First-principles data

An interstitial oxygen atom complexed with an interstitial oxygen atom in Ge-I (at the measured lattice, charge 0, Cs symmetry, local vibrational mode: the highest of 4, shared by the defect's O and O) was studied in DFT-HSE06, where its harmonic frequency calculated in the 64-atom host supercell with one k-point equals 818 cm^-1.